First-principles data

formula, symmetry, case, theory, remark, result
gaseous SbOBr, -, name: bromooxoantimony, CCSD(T)//ωB97X-D3(BJ), not checked against measurements, IP_vert 10.19 eV; adiabatic ionization energy (AIE) 9.92 eV; EA_vert 1.65 eV; electron affinity E(optimized neutral) − E(optimized anion) 1.94 eV; anion VDE 1.99 eV
Sr3Ti2O7 in the Ruddlesden-Popper structure with 1 substitutional Zr on the Ti sublattice per 2-formula-unit cell, -, "stress-free, space group C2, the ideal Ruddlesden-Popper cell's axes a ≤ b", r2SCAN+rVV10, "this method missed its lab check; the cell is polar, so this may be a frozen ferroelectric's response", soft-mode wavenumber along a 48 1/cm; soft-mode frequency along the b axis 60 1/cm; frequency of the c-polarised soft phonon 199 1/cm; soft-mode dielectric strength normalised to the sum over all polar phonons (E ∥ a) 0.10; soft-mode fraction of the ionic dielectric constant along b 0.23; soft-mode fraction of the ionic dielectric constant along c 0.22
C interstitial at SiO2/4H-SiC interfaces on the two polar faces, -, "a-SiO2/4H-SiC(000-1) C-face, interface 2, 0.9 Å into the a-SiO2, q = +1: 2 O + 1 Si neighbours, q = -2: 2 O + 2 Si neighbours", HSE06 hybrid DFT, one site in one model; one charge is only metastable; includes a wider rearrangement of the stack; the defect moves or rebonds away from this site; its depth differs with its charge; this method missed its lab check; includes rebonding, "E_vert(-1 → 0) − E_V in 4H-SiC 1.73 eV; energy gained by relaxing the defect in charge state 0 from the geometry of charge state -1 1.67 eV; 1D configuration coordinate offset ΔQ, charge states 0/-1 11.9 amu^½ Å"
reaction TaCp(CO)4(g) + 5/2 SiH2Cl2(g) → TaSi2(s) + 1/2 SiCl2(g) + 5/2 C2H2(g) + 4 CO(g) + 1/2 H2(g) + 4 HCl(g), -, -, optB88-vdW//rev-vdW-DF2, "this method missed its lab check, putting depositions too far uphill", electronic contribution to the reaction energy 11.70 eV; Gibbs free energy of reaction at 200 °C and 1 bar partial pressure of each gas 5.69 eV; Gibbs free energy of reaction at 300 °C and 1 bar partial pressure of each gas 4.55 eV; Gibbs free energy of reaction at 400 °C and 1 bar partial pressure of each gas 3.42 eV
the reaction Cu(dmap)2* → Cu(CH3N(CH3)CH2C(CH3)O)(dmap)* + H* on Al-terminated θ-CuAl2(001) precovered with 3.8 CH3 per nm², -, "1.83 nm² cell, dmap: 1-dimethylamino-2-propoxide", harmonic transition-state theory on r2SCAN+rVV10//rev-vdW-DF2, "the same calculation in rev-vdW-DF2 missed its lab check on clean surfaces' barriers; the barrier may be too high, as the path starts above the reactants' lowest state; the surface itself rearranges; the layer rearranges into a higher form than its reference, and a lower one may exist; the search may have missed a lower arrangement of the layer; may be too fast, as any rise to the separated fragments isn't counted", "log₁₀ of the reaction probability per gas-surface collision at 300 °C, without blocking by the layer 0.0"
the gas-phase dissociation (CF3)2CHOH → CF3CHCF3 + OH, -, parent molecule: hexafluoroisopropanol, CCSD(T)//ωB97X-D3(BJ), not checked against measurements, bond cleavage energy at 0 K 4.08 eV
gas-phase dissociative electron attachment e⁻ + In(allyl)Me2 → InMe2 + allyl⁻, -, -, r2SCAN-D4//ωB97X-D3(BJ), not checked against measurements, thermochemical threshold E_th(0 K) 1.46 eV
bixbyite In2O3, Ia-3, "N on O's site, charge 0, spin 1/2, about C1 symmetry, nucleus: O with 4 In at 2.11 to 2.27 Å, 2.88 Å from the atom with the most spin", DD-PBE0 on HSE06 geometries, -, Fermi contact hyperfine coupling a_iso of ¹⁷O -9.55 MHz; electron–nuclear dipolar coupling constant T for ¹⁷O (A∥ = A_iso + 2T) -7.88 MHz; spin density integrated over the atom's Voronoi cell 0.041 electrons
pseudomorphic monolayer of Ru on Ta(110), -, -, r2SCAN+rVV10, the slab's magnetism may be an artefact; the clean slab's structure differs between functionals; the added element's arrangement is assumed, vacuum work function 4.37 eV
amorphous In-Ga oxide (In:Ga = 1:2), -, "H atom (neighbours Ga at 1.94 Å (which has 4 O), Ga at 2.15 Å (4 O); nearest O at 2.29 and 2.37 Å; H at 0.910 Å) at an O vacancy holding two H (charge +1; as H2; the missing O was bonded to 4 Ga; nearest metals Ga at 1.9 Å, Ga at 2.2 Å, Ga at 2.3 Å, Ga at 2.3 Å and Ga at 3.3 Å)", r2SCAN meta-GGA, not checked against measurements; a learned potential made the glass; this form is never the stable one in HSE06, isotropic ¹H HFCC 316 MHz; ¹H A-tensor principal value (smallest by absolute value) 309 MHz; second-strongest principal hyperfine coupling to the hydrogen-1 nucleus 311 MHz; principal hyperfine parameter A_ii of ¹H (largest in magnitude) 329 MHz
gaseous AlClBr2, -, name: dibromochloroaluminium, PBE0-D3(BJ)//ωB97X-D3(BJ), not checked against measurements, EA_vert 0.33 eV; electron affinity E(optimized neutral) − E(optimized anion) 1.57 eV; anion VDE 2.73 eV
"monoclinic ZrO2(-111), hydroxylated (4.5 bridging OH per nm²)", -, "reaction O-H* + MoO2Cl2 → O-MoO2Cl* + HCl at a full inhibitor layer of bis(dimethylamino)dimethylsilane (bound by SiMe2(NMe2)2 + H* → SiC4H12N* + C2H7N; 2.3 per nm²), lateral cell area: 1.33 nm²", r2SCAN+rVV10, not checked against measurements; an unconfirmed saddle; the reference layer relaxed to a lower form, "transition-state energy relative to the separated reactants 1.41 eV; reaction barrier from the adsorbed state 1.76 eV; increase in TS energy caused by the inhibitor, relative to the uninhibited surface, each at its best site 3.58 eV"